Crystal	Space group	System	Method	Remark	Result	lab value
Ba3CaRh2O9	P-3m1	Al substituting for Rh, 1 in 4	r2SCAN meta-GGA	-	density of states within about 0.4 eV of the Fermi level 0.308 states/eV per atom; spin polarisation near the Fermi level -79.02 %; net spin moment of the cell 8 μB; largest spin moment on one atom 1.257 μB	-
SnGe4C	I-4m2	-	PET-OMAD-S (machine-learned potential)	doubtful: the cell is unstable against strain in DFT	bulk modulus 79 GPa	-
(110) MnFeGa surface	I4mm	slab thickness = 5.5 Å	DFT (PBEsol)	doubtful: the cells may be in different spin or electronic states, so their differences needn't come from the stated change	surface energy 2.37 J/m2	-
SrNi2In2	-	film with its surfaces parallel to the (001) planes, roughly 10 angstroms thick, using the ordered phase's crystallographic axes	mBEEF	-	density of states within about 0.2 eV of the Fermi level 0.729 states/eV per atom	-
ordered SrMg0.25Zn0.75	Pmm2	La_Sr (next to 2 Mg and 5 Zn), site fraction 1/16	WC	doubtful: it includes the strain energy of another functional's geometry	substitution energy 0.13 eV	-
PtRh2S4	I4_1/amd	Sb_S, site fraction 1/16	r2SCAN meta-GGA	-	density of states within about 0.4 eV of the Fermi level 0.484 states/eV per atom	-
MnRu4Ir	Pm	-	PET-OMat-S (machine-learned potential)	-	volume 13.6 Å³/atom	-
LuSc3Nb4Si4	I4mm	-	r2SCAN meta-GGA	doubtful: the cell and its end members may not have kept one structure	energy of mixing from ScNbSi and LuNbSi in the P4/nmm structure 2.952 meV/atom	-
(100) LaRh2P2 surface	P4/nmm	slab thickness = 10.4 Å	vdW-DF3-opt2	-	work function 4.14 eV	-
ordered Hf0.5Ti1.5Mn	P4/mmm	-	PET-OMat-S (machine-learned potential)	-	elastic constant C44 24.91 GPa; Poisson's ratio (Hill average) 0.366; longitudinal speed of sound in a polycrystal 4.720 km/s; transverse speed of sound in a polycrystal 2.169 km/s; elastic Debye temperature 292.6 K	-
Zr2SnPtSe8	P3m1	Se_i (q = 0), relative to the pure elements, supercell of 36 atoms	MACE-MPA-0 (machine-learned potential)	doubtful: it includes the strain energy of another functional's geometry	formation energy 1.43 eV	-
ZrRh5Al4	-	film with its surfaces parallel to the (101) planes, ca. 9 Å thick, in the ordered crystal's own setting, outermost Al sites occupied by Ga	DFT (PBEsol)	-	work function 4.05 eV	-
(100) CoPt3 surface	I4/mmm	slab thickness = 5.7 Å	DFT (PBEsol)	-	density of states within about 0.2 eV of the Fermi level 1.463 states/eV per atom; largest spin moment on one atom 2.066 μB	-
Zr2FePtSb2	I-42d	Fe_Pt (q = 0), relative to the pure elements, supercell of 24 atoms	SCAN	doubtful: it includes the strain energy of another functional's geometry	formation energy 2.72 eV	-
CoZnO2	Pc	Zn_Co (q = 0), supercell of 32 atoms	DFT (PBEsol)	-	density of states within about 0.4 eV of the Fermi level 0.422 states/eV per atom; spin polarisation near the Fermi level -10.10 %; net spin moment of the cell 3.018 μB; largest spin moment on one atom 2.235 μB	-
(010) ordered InP0.5Sb0.5 surface	Cm	slab thickness = 10.9 Å	HISS+SOC	-	calculated band gap 1.48 eV	-
Ag4Zn2Sn2S2Te5I	P1	middle impurity pair	rVV10+U	doubtful: it includes the strain energy of another functional's geometry	interaction energy of the pair (negative for attraction) -0.108 eV	-
potassium manganese chloride	P2_1/m	-	HISS	not the ground state	largest spin moment on one atom 4.541 μB	KMnCl3 (α, Pnma): ordered moment = 4.6 μB (for Mn)
Al3P2As	P21	Sn substituting for P (site 2 of 2), 1 in 16	SOGGA11	doubtful: it includes the strain energy of another functional's geometry	substitution energy 2.69 eV	-
Y6ScInN8	P2/m	V_Y (q = 0) (site 3 of 4), relative to the pure elements, supercell of 32 atoms	DFT-LDA	doubtful: it includes the strain energy of another functional's geometry	formation energy 9.56 eV	-
(010) Ti2Ta2Zn surface	Fmmm	slab thickness = 6.5 Å	DFT (PBEsol)	-	work function 4.50 eV	-
(110) PtIn5 surface	I4/mcm	slab thickness = 7.0 Å	PET-OMat-S (machine-learned potential)	-	surface energy 0.42 J/m2	-
Hf2Au2In	P4_2/mnm	-	DFT (PBEsol)	-	density of states within about 0.4 eV of the Fermi level 0.545 states/eV per atom	-
ordered HgS0.25Te0.75	P-4m2	-	r2SCAN meta-GGA	-	lattice constant a 4.575 Å; lattice constant c 12.66 Å	-
Mg8NiPd5Cu2	P2/m	-	MACE-MPA-0 (machine-learned potential)	-	shear modulus (Hill average) 31.27 GPa; Young's modulus (Hill average) 83.04 GPa; highest zone-centre vibration of the computed cell 278.5 cm⁻¹; energy of mixing from Mg4Pd3Cu and Mg4Ni3Cu in the R-3m structure 2.995 meV/atom; Poisson's ratio (Hill average) 0.328; longitudinal speed of sound in a polycrystal 4.510 km/s	-
LiAgUF8	I-4m2	-	HSE06 hybrid DFT	-	volume 15.4 Å³/atom	-
(100) SrPd2Au4 surface	I4/mmm	slab thickness = 3.5 Å	HSE06 hybrid DFT	-	calculated band gap 0.00 eV	-
VNi14Ge	P4/mmm	v_Ni (q = 0) (site 3 of 5), supercell of 32 atoms	r2SCAN meta-GGA	doubtful	spin polarisation near the Fermi level -60.63 %; net spin moment of the cell 12.21 μB; largest spin moment on one atom 0.967 μB	-
TaNbP2	Pc	Si substituting for P (next to 1 Nb and 5 Ta), 1 in 16	r2SCAN meta-GGA	-	substitution energy 1.76 eV	-
ZnIn2SnSb4	I-42m	-	HSE06 hybrid DFT	-	calculated band gap 0.31 eV	-
AgCuHgGeTe4	I-4	Ga_Hg, site fraction 1/5	vdW-DF2	doubtful	substitution energy -0.66 eV	-
Sc5AlN6	Cmmm	Li_i (q = 0), relative to the pure elements, supercell of 24 atoms	MS1	doubtful: it includes the strain energy of another functional's geometry	formation energy 2.82 eV	-